In(101) on LaGaO3(010) (orthorhombic perovskite structure) was studied in r²SCAN+rVV10, where its interface distance d_int equals 1.79 Å.

Within r²SCAN+rVV10 with HSE06 band edges, P63/mmc MoS2(0001) on P42/mnm MnO2(110) is found to have a valence band offset Ev(MoS₂) − Ev(MnO₂) of 1.11 eV and a conduction band offset Ec(MoS₂) − Ec(MnO₂) of 0.78 eV.

Within r²SCAN+rVV10, cubic copper(I) iodide (110) on cadmium tin phosphide (110) is found to have a W_sep of 1.02 J m-2, a minimum atom–atom separation across the interface of 2.18 Å and a potential energy step across the interfacial dipole layer of -0.12 eV.

lead(001)/lithium carbonate (001) was studied in r²SCAN+rVV10 with HSE06 band edges, where its Ec − EF at the interface equals 3.36 eV.

the a-Ge₀.₈Si₀.₂O₂/4H-SiC interface was studied in r²SCAN with hybrid band edges (remark: a learned potential made the glass; this method failed a lab check: barrier for electrons), where its CBO (Ge₀.₈Si₀.₂O₂ minus 4H-SiC) equals 0.602 eV.

Within r²SCAN+rVV10, bismuth oxide (010) on tin dioxide (101) is found to have a W_sep of 1.08 J m-2, a closest atomic contact across the interface of 1.97 Å and a dipole potential step across the interface of -1.28 eV.

the cadmium telluride (100)/CdZnTe₂(001) [zincblende (100)] interface, fit 4 was studied in HSE06 (remark: not checked against measurements), where its valence band offset Ev(CdTe) − Ev(CdZnTe₂) equals -0.11 eV and its conduction band offset Ec(CdTe) − Ec(CdZnTe₂) equals -0.35 eV.

Within r²SCAN+rVV10, P63/mmc InSe(0001) on R3m Sb2TeSe2(0001) is found to have a W_sep of 0.28 J m-2 and a closest atomic contact across the interface of 3.89 Å.

Y_Ti substitutional defect at the interface between Ti₅Si₃(101̄1) and Si(001) (1.69 x 10^14 cm^-2) was studied in HSE06 (remark: the contact is strongly strained; an idealized interface; the same calculation in r2SCAN failed its lab check), where its E(solute at interface) − E(solute in bulk Ti₅Si₃) equals -1.40 eV.

Within r²SCAN+rVV10, CsAgO(110) on platinum disulfide (0001) is found to have a W_sep of 0.36 J m-2, a closest atomic contact across the interface of 3.52 Å and a dipole potential step across the interface of -1.99 eV.

aluminum occupying the germanium site at the interface of GaAs grown on (110)-oriented germanium (1.46 x 10^14 cm^-2) was studied in r2SCAN, where its ΔE_seg (bulk Ge → interface) equals -0.21 eV.

Ge/In0.125Ga0.875As on Ge(110) was studied in HSE06+SOC (remark: this method failed a lab check: barrier for electrons), where its conduction band offset Ec(In₀.₁₂₅Ga₀.₈₇₅As) − Ec(Ge) equals -0.104 eV.

Within r2SCAN, the Nb₃Rh/InAlP₂(110) metal-semiconductor junction is found to have an interface energy E_int of 0.36 J m-2.

Nb₃Te₄(101̄0) on Si₃Ge(110) [diamond structure (100)] was studied in r²SCAN+rVV10 (remark: this method failed a lab check: work of separation), where its W_sep equals 1.23 J m-2.

Within r²SCAN+rVV10, Im-3 IrP3(100) on Cmc21 SrBi2Ta2O9(100) is found to have a W_sep of 1.76 J m-2, a closest atomic contact across the interface of 1.60 Å and a dipole potential step across the interface of 1.22 eV.

Within r²SCAN+rVV10, LiAlGe(110) on LiRhO₂(101̄4) is found to have a W_sep of 2.28 J m-2, a closest atomic contact across the interface of 1.81 Å and a dipole potential step across the interface of 0.37 eV.

NbAl3 on GaAs(001) was studied in r2SCAN, where its interface energy E_int equals 1.06 J m-2.

Within r²SCAN with HSE06 band edges, the Hf₂Ga/aluminum nitride (0001) metal-semiconductor junction (remark: this method failed its lab check) is found to have an Ec − EF at the interface of 2.27 eV and an EF − Ev at the interface of 3.34 eV.

the triclinic HZO(110) [baddeleyite (110)]/lithium tantalate (112̄0) interface was studied in r²SCAN+rVV10 with HSE06 band edges, where its valence band offset Ev(HfZrO₄) − Ev(LiTaO₃) equals 0.32 eV and its conduction band offset Ec(HfZrO₄) − Ec(LiTaO₃) equals 0.44 eV.

Experimentally, Ni on C (diamond) has a Schottky barrier for electrons of 4.3 eV (film, (111) face, approximate; P-doped homoepitaxial, oxygen-terminated surface, Fermi level pinned, C-V) and a Schottky barrier for holes of 0.58 eV ((001) face, hydrogen-terminated surface, I-V). Within r²SCAN with HSE06 band edges, the nickel/diamond(001) metal-semiconductor junction (remark: this method failed its lab check) is found to have an Ec − EF at the interface of 4.44 eV and an EF − Ev at the interface of 0.86 eV.

Within r²SCAN+rVV10, Pca21 HfO2(210) on R-3 CaPtF6(01-12) is found to have a W_sep of 1.07 J m-2, a closest atomic contact across the interface of 2.11 Å and a dipole potential step across the interface of -0.32 eV.

Within r²SCAN with HSE06 band edges, Ru2Si on Si(111), with segregated Ag (remark: this method failed its lab check) is found to have an Ec − EF at the interface of 0.62 eV and an EF − Ev at the interface of 0.50 eV.

crystalline VWN2 on amorphous HfSiO4 with 7 O/nm² between them was studied in r2SCAN (remark: a learned potential made the glass; this method failed its lab check), where its eWF equals 5.853 eV.

Within a dielectric-dependent hybrid+SOC, the β-In₀.₂₅Ga₁.₇₅O₃/β-Al₁.₂₅In₀.₂₅Ga₀.₅O₃ heterojunction, strained to β-Ga₂O₃ (001) (remark: this method failed a lab check: barrier for holes) is found to have a valence band offset Ev(β-In₀.₂₅Ga₁.₇₅O₃) − Ev(β-Al₁.₂₅In₀.₂₅Ga₀.₅O₃) of 0.227 eV.

Within r²SCAN+rVV10, discandium carbide (011̄1) on SiGe(110) (remark: this method failed a lab check: work of separation) is found to have a W_sep of 2.42 J m-2.

Cu(111) on C(111) (diamond structure) was studied in r²SCAN+rVV10, where its interface distance d_int equals 2.01 Å.

Hg0.625Zn0.375Se/Cd0.375Mg0.625S0.0625Se0.9375 on Hg0.625Zn0.375Se(110) was studied in HSE06+SOC, where its conduction band offset Ec(Cd₀.₃₇₅Mg₀.₆₂₅S₀.₀₆₂₅Se₀.₉₃₇₅) − Ec(Hg₀.₆₂₅Zn₀.₃₇₅Se) equals 1.247 eV, its valence band offset Ev(Hg₀.₆₂₅Zn₀.₃₇₅Se) − Ev(Cd₀.₃₇₅Mg₀.₆₂₅S₀.₀₆₂₅Se₀.₉₃₇₅) equals 0.816 eV, its computed energy gap of Hg₀.₆₂₅Zn₀.₃₇₅Se equals 0.538 eV and its computed energy gap of Cd₀.₃₇₅Mg₀.₆₂₅S₀.₀₆₂₅Se₀.₉₃₇₅ equals 2.600 eV.

Within r²SCAN+rVV10, tellurium(101̄0) on PbTi₃O₇(100) is found to have a W_sep of 0.29 J m-2, a closest atomic contact across the interface of 2.80 Å and a dipole potential step across the interface of 0.11 eV.

CoGa₃(100) on cadmium telluride (110) was studied in r²SCAN+rVV10 (remark: this method failed a lab check: work of separation), where its W_sep equals 1.04 J m-2.

Within HSE06+SOC, the Hg₀.₅Zn₀.₅S/cadmium sulfide heterojunction, strained to ZnSe (001) is found to have a conduction band offset Ec(CdS) − Ec(Hg₀.₅Zn₀.₅S) of 0.211 eV, a valence band offset Ev(Hg₀.₅Zn₀.₅S) − Ev(CdS) of 0.250 eV, a computed energy gap of Hg₀.₅Zn₀.₅S of 1.580 eV and a computed energy gap of CdS of 2.041 eV.

ceria(111) covered by lanthanum tristannide (111) was studied in r²SCAN+rVV10 with HSE06 band edges (remark: this method failed a lab check: a barrier's change between two metals on one substrate), where its Ec − EF at the interface equals 0.75 eV and its EF − Ev at the interface equals 2.73 eV.

the TaCo₃/gallium nitride (0001̄) metal-semiconductor junction was studied in r²SCAN with HSE06 band edges (remark: this method failed its lab check), where its Ec − EF at the interface equals 0.51 eV and its EF − Ev at the interface equals 2.64 eV.